Ag2Cu3 [P4/nmm], Zn substituting for Ag (13-fold site), 1 in 16 by r2SCAN+rVV10 -> substitution energy E_sub -0.3 eV
Ta-Pt compound Ta4Pt [I4/m, No. 87], Pd_Pt defect, 1 in 5 by MACE-MPA-0 (machine-learned potential) -> substitution energy E_sub 0.8 eV
tin telluride (Sn3Te) [P4/mmm, No. 123], Sb_Sn defect (next to 4 Sn and 2 Te), 1 in 24 by PBEsol -> substitution energy E_sub 0.1 eV
In5N3P2 [Cm, No. 8], Hg_In defect (site 3 of 5), 1 in 15 by PBEsol -> substitution energy E_sub 0.7 eV
Mg3Gd [Fm-3m], Y substituting for Gd, 1 in 8 by r2SCAN (remark: not the ground state) -> substitution energy E_sub -0.2 eV
Y5CuTe4 [I4/m], Au substituting for Cu, 1 in 4 by BEEF-vdW (remark: doubtful: it includes the strain energy of another functional's geometry) -> substitution energy E_sub -1.2 eV
rock-salt indium(III) phosphide [Fm-3m, No. 225], As_P defect, 1 in 27 by HSE06 (remark: doubtful: it includes the strain energy of another functional's geometry) -> substitution energy E_sub -0.1 eV
scandium gallium aluminum nitride (Sc4GaAl3N8) [Cm, No. 8], Mg_Sc defect (site 4 of 4), 1 in 8 by PET-MAD-S 1.6 (machine-learned potential) -> substitution energy E_sub 3.1 eV
TaMoN [P4/nmm], Mn substituting for Ta, 1 in 8 by SevenNet-l3i5 (machine-learned potential) -> substitution energy E_sub 2.3 eV
orthorhombic copper zinc silicon selenide, Nb_Si defect, 1 in 4 by vdW-DF2 (remark: doubtful: it includes the strain energy of another functional's geometry) -> substitution energy E_sub -0.7 eV
chromium silver sulfide (CrAg3S4) [I-42m, No. 121], Sb_S defect, 1 in 16 by PET-OMat-S (machine-learned potential) -> substitution energy E_sub 1.4 eV
Al5As5In2P2 [Cm, No. 8], Hg_In defect (next to 4 As), 1 in 6 by SevenNet-0 (machine-learned potential) -> substitution energy E_sub 0.8 eV